When EuHfO3 (I4/mcm) is calculated with r2SCAN+U, with Eu²⁺ and U = 5 eV, the position of the lowest unoccupied 4f level (r2SCAN+U) is 12.8 eV and the highest filled 4f level in r2SCAN+U is 2.0 eV. We ran r2SCAN+U, with Eu²⁺ and U = 5 eV on trigonal europium(II) orthophosphate (P-3, #147) and found that its position of the lowest unoccupied 4f level (r2SCAN+U) is 12.7 eV and its highest filled 4f level in r2SCAN+U is 2.3 eV. When SrEu2Cl6 (Immm) is calculated with r2SCAN+U, with Eu²⁺ and U = 5 eV, the position of the lowest unoccupied 4f level (r2SCAN+U) is 12.0 eV and the highest filled 4f level in r2SCAN+U is 1.6 eV.